First-principles data

hexagonal ruthenium trioxide(0001) (P6322, #182), outermost layer half a plane of O, subsurface Ru | DFT (r2SCAN) | tensile surface stress averaged over directions -3.1 N/m
hafnon (hafnium silicate), defect pair of H in an interstitial position and antisite Si on the Hf sublattice | PBE0 | binding energy (positive if they attract) (Si_Hf(+1) + H_i(+1) → Si_Hf–H_i(+2)) 0.82 eV | binding energy (positive if they attract) (Si_Hf(0) + H_i(+1) → Si_Hf–H_i(+1)) 1.10 eV | binding energy (positive if they attract) (Si_Hf(0) + H_i(-1) → Si_Hf–H_i(-1)) 2.67 eV